First-principles data

Calculations on an O atom (neighbours Zn at 2.00 Å (which has 4 O), In at 2.24 Å (6 O), In at 2.25 Å (6 O), In at 2.26 Å (6 O); 2.58 Å from the defect) at interstitial H (charge 0; as H on metal; nearest metals Zn at 1.8 Å, Zn at 1.9 Å, In at 2.5 Å, Ga at 2.8 Å and Zn at 3.4 Å) in InGaZnO4 quenched into the amorphous state at 3 K ps⁻¹ with DFT (r2SCAN) (remark: a learned potential made the glass; the structure isn't a minimum in HSE06; this form is never the stable one in HSE06) yield a net s spin on the atom (in its PAW sphere) of 0.003 electrons and a net p spin on the atom (in its PAW sphere) of 0.082 electrons.